tetragonal BaRhZn2Ge (space group P4/mmm); r2SCAN; absolute value of the nuclear quadrupole coupling constant of germanium: 99.2 MHz; Ge NQR frequency ν_NQR (highest line): 16.5 MHz